Ru2Al3 [I4/mmm], S trapped at a vacancy of Al, the lowest of the inequivalent Al sites by RPBE on rescaled r²SCAN geometries (remark: not checked against measurements) → log10 of the vacancies per host atom needed to trap half of the S (100 °C) -58.8, log10 of the vacancies per host atom needed to trap half of the S (400 °C) -32.9, log10 of the vacancies per host atom needed to trap half of the S (800 °C) -20.9